Calculated properties

InLa2S4Cl in C2/m
functional: mBEEF
remark: doubtful: it includes the strain energy of another functional's geometry
energy of formation: -1.9 eV/atom

Hf2CP in P63/mmc
functional: MACE-MPA-0 (machine-learned potential)
energy of formation: -1.2 eV/atom